DFT results

compound; space group; functional; result
HfTi2Al5; I4/mmm, #139; r2SCAN; "density 5.17 g/cm³; energy above competing phases 15 meV/atom; cohesive energy 4.68 eV/atom; states at Fermi level 0.53 per eV per atom"
Sr3Ta4O12; Im-3; r2SCAN; "density 7.68 g/cm³; energy above competing phases 26 meV/atom; cohesive energy 6.98 eV/atom; states at Fermi level 0.18 per eV per atom"
La2Ir4ZnGe3; P-4m2, #115; r2SCAN; "density 11.85 g/cm³; energy above competing phases -9 meV/atom; cohesive energy 5.75 eV/atom; states at Fermi level 0.61 per eV per atom"
spinel ZnCo2O4; -; r2SCAN+U; "density 6.25 g/cm³; energy above competing phases -47 meV/atom"
LuPtF7; P2_1/c, #14; r2SCAN; "density 6.88 g/cm³; energy above competing phases -54 meV/atom; cohesive energy 4.60 eV/atom"
KPr3Se4; P6_3/mmc, #194; r2SCAN+rVV10; "density 5.58 g/cm³; energy above competing phases 11 meV/atom; states at Fermi level 0.36 per eV per atom"
Bi2NiMnO6; C2/c, #15; r2SCAN+U; "density 8.87 g/cm³; energy above competing phases 15 meV/atom"
TiMoN2; P2_1/m, #11; r2SCAN; "density 7.30 g/cm³; energy above competing phases 128 meV/atom; cohesive energy 6.09 eV/atom; states at Fermi level 0.47 per eV per atom"